DFT results

* TiMo2SnS8 (C2/m): GFN1-xTB (tight binding) (remark: doubtful: it relaxed to a cell whose proportions differ from the given one's by over 8%) density of states within about 0.4 eV of the Fermi level 0.668 states/eV per atom
* HfMoS$_{4}$ (Cm): r²SCAN+rVV10 (remark: doubtful: it includes the strain energy of another functional's geometry) formation energy -1.22 eV per atom
* ZnSe (P6$_{3}$mc), on the lattice of ZnS: SevenNet-0 (machine-learned potential) elastic constant C44 13.70 GPa, Poisson's ratio (Hill average) 0.430, longitudinal speed of sound in a polycrystal 4.621 km/s, transverse speed of sound in a polycrystal 1.615 km/s, elastic Debye temperature 200.4 K [experiment: unstrained ZnSe (F-43m): Poisson's ratio = 0.28 (polycrystal, CVD), longitudinal speed of sound = 4.37 km/s, transverse speed of sound = 2.46 km/s, Debye temperature = 276 K]
* ordered PbZr$_{0.5}$Ti$_{0.5}$O$_{3}$ (I4mm), -2.4% biaxial strain in the (001) plane, other dimensions held: GGA-PBEsol mean distance to the nearest neighbour 2.031 Å, shortest distance from Ti to its first shell of neighbours 1.832 Å, longest distance from Ti to its first shell of neighbours 2.189 Å
* TiO$_{2}$ (P3$_{2}$21), on the lattice of SnO2: GGA-PBEsol calculated band gap 3.57 eV [experiment: unstrained TiO2 (phase not stated): band gap = 3.0 eV (298 K)]
* SnPtS$_{4}$ (P3m1), -2.4% uniaxial strain along [11-20]: PBE+D3(BJ) energy relative to the unstrained cell 5.341 meV/atom, uniaxial stress, positive in tension -3.453 GPa
* Mg$_{2}$CdZn$_{3}$O$_{6}$ (R3), +2.4% uniaxial strain along [0001]: HSE03 calculated band gap 2.64 eV
* PtNiGeSi (Pm), at 7.5 GPa: GGA-PBEsol volume 13.4 Å³ per atom